Simulation summary

Q: What does r²SCAN + spin-orbit coupling give for Ru$_2$MnV in #123?
A: The orbital moment of Mn for c-axis magnetisation is 0.016 μB and the Mn orbital moment for magnetization along [110] is 0.023 μB.

Task: estimate the r2SCAN result for SrHgSn in P63mc.
Answer: modulus of the mercury nuclear quadrupole coupling e²Qq/h 233 MHz and highest pure quadrupole resonance frequency of mercury 117 MHz

Q: What does r²SCAN + spin-orbit coupling give for conduction electrons in Ge$_2$Sb$_2$Se$_5$ in #164 (remark: The undoped crystal's own electrons and holes change the coefficient by 10 μV/K or more up to 10¹⁹ per cm³ at 600 K and up to 10¹⁹ at 900 K, and the second set's often at heavier doping and lower temperature too. Those values, of which some even have their sign reversed, hang on the gap, and on giving electrons and holes the same relaxation time. r2SCAN usually makes a gap too narrow. HSE06 gives these bands a gap of 0.38 eV)?
A: The S (300 K, doping 1e+21 cm⁻³) is -43 μV/K.

Task: estimate the r²SCAN+rVV10 with HSE06 band edges result for the 1L bismuth selenide/ruthenium(0001) interface (remark: this method failed a lab check: a barrier's change between two contacts, against spectra).
Answer: Schottky barrier height for electrons -0.95 eV

Task: estimate the r²SCAN+U+rVV10 shifted to the HSE06 gap result for VRb$_2$I$_4$Br$_2$ in #12.
Answer: α$_{dir}$(589 nm) 9.1 per μm

Q: What does r²SCAN with HSE06 band edges give for Cr at the Sn position in Sn$_4$Zn$_3$BaO$_{12}$ in #204 (in the growth environment that most promotes this defect)?
A: The E$_{form}$ at the VBM (q = +1) is -0.12 eV and the E$_{form}$ at the VBM (q = 0) is 1.30 eV.

Q: What does r²SCAN+rVV10 give for orthorhombic strontium indate (001) grown on orthorhombic CaPtO$_3$(001)?
A: The work of separation is 3.00 J m⁻², the minimum interfacial distance is 1.99 Å and the interface dipole (ID) is -2.04 eV.

Task: estimate the r2SCAN result for Ca2NiIrSn4 in Amm2.
Answer: electric field gradient (EFG) V$_{zz}$ at iridium nuclei -10.7 ×10²¹ V/m² and iridium electric field gradient (EFG) asymmetry parameter 0.68

Q: What does r²SCAN+rVV10 give for niobium triiodide in #15?
A: The energy above the convex hull is 39 meV/atom, the E$_{coh}$ per atom is 3.38 eV atom⁻¹, the mass density is 5.41 g/cc and the SOC-corrected formation energy is -0.577 eV atom⁻¹.

Task: estimate the r²SCAN + spin-orbit coupling result for Ni5Pd2Pt5 in C2/m.
Answer: palladium orbital moment m$_{orb}$ for the [0.73 0 1] spin direction 0.004 μB and orbital moment μ$_L$ of Pd for b-axis magnetisation 0.004 μB

Q: What does r2SCAN give for NiMoAsO in #59?
A: The energy above the convex hull is 371 meV/atom, the E$_{coh}$ per atom is 4.60 eV atom⁻¹, the N(E$_F$) is 0.40 per eV per atom, the unenhanced Sommerfeld coefficient γ is 3.80 mJ/(mol K²) and the mass density is 8.48 g/cc.

Q: What does r2SCAN give for PtNb$_2$Ta$_5$ in #12?
A: The niobium electric field gradient (EFG) asymmetry parameter is 0.10, the electric field gradient (EFG) V$_{zz}$ at platinum nuclei is 8.71 ×10²¹ V/m² and the platinum electric field gradient (EFG) asymmetry parameter is 0.16.